Calculated properties

compound  symmetry  case  theory  result  experiment
Ge6SSe2Te3  C2/m  P = 0.5 GPa  GGA-PBEsol  volume per atom 22.9 Å³ per atom  -
potassium oxide  P42/mnm  -  DFT-LDA  formation energy from the elements -1.37 eV per atom  K2O (Fm-3m): formation enthalpy = -361.5 kJ/mol (298 K)
InAu2Ti  P4/mmm  -  GGA-PBEsol  lowest zone-centre optic mode frequency (negative when imaginary) 62.77 cm-1  -
Cu4Mg2CaSr  P4/mmm  +2% strain applied along the [100] axis  GGA-PBEsol  DOS within ~0.4 eV of EF 0.431 states/eV per atom; elastic strain energy 0.769 meV/atom; tension-positive uniaxial stress 0.756 GPa  -